{"formula": "gas-phase dissociation W(CO)4(NCMe)⁻ → W(CO)4⁻ + MeCN", "case": "NCMe: acetonitrile", "xc": "ωB97M-V//ωB97X-D3(BJ)", "remark": "not checked against measurements; the ion may have a lower form", "0 K dissociation energy [eV]": 1.17}
{"formula": "gas-phase dissociation AlMe2(PH3)⁻ (in loosely held pieces) → AlMe(PH3) + CH3⁻", "xc": "ωB97M-V//ωB97X-D3(BJ)", "remark": "not checked against measurements", "0 K dissociation energy [eV]": 2.67}
{"formula": "the gas-phase dissociation ScEt2(OH)⁺ → ScEt2 + OH⁺", "xc": "ωB97M-V//ωB97X-D3(BJ)", "remark": "not checked against measurements", "0 K dissociation energy [eV]": 11.35}
{"formula": "the gas-phase dissociation SiCl3(hmds)⁺ → SiCl2(hmds) + Cl⁺", "case": "hmds: bis(trimethylsilyl)amido", "xc": "ωB97M-V//ωB97X-D3(BJ)", "remark": "not checked against measurements", "0 K dissociation energy [eV]": 8.96}